Calculated properties

| formula | symmetry | functional | remark | highest zone-center phonon frequency [cm⁻¹] |
|---|---|---|---|---|
| CrMoN₂ | P4/mmm | MACE-MPA-0 (machine-learned potential) | without LO-TO splitting | 348 |
| cubic Laves phase ScAl₂ | - | MACE-MPA-0 (machine-learned potential) | without LO-TO splitting | 418 |
| Hg₅BeSe₅Te | Pmm2 | PET-OMAD-S (machine-learned potential) | without LO-TO splitting | 438 |
| WFeIr₂ | P4/mmm | r2SCAN meta-GGA | without LO-TO splitting | 220 |
| ZrTa₂WC₄ | C2/m | SevenNet-l3i5 (machine-learned potential) | without LO-TO splitting | 663 |
| BeCd₃S₂Se₂ | R3m | GGA-PBEsol | without LO-TO splitting | 587 |
| MgZnMo₂N₄ | P3̄m1 | PET-OMat-S (machine-learned potential) | without LO-TO splitting | 732 |
| Ti₂Ir₂Zn | P4/mbm | MACE-MPA-0 (machine-learned potential) | without LO-TO splitting | 276 |
| Y₃Fe₃Sn | Cmcm | GGA-PBEsol | without LO-TO splitting | 322 |
| Ga4SnSb2Se | I-42m | GGA-PBEsol | without LO-TO splitting | 229 |
| InGa₄AlAs₆ | Pmm2 | GFN1-xTB (tight binding) | without LO-TO splitting | 348 |
| MgZn₄S₃Se₂ | R3m | MACE-MPA-0 (machine-learned potential) | without LO-TO splitting | 356 |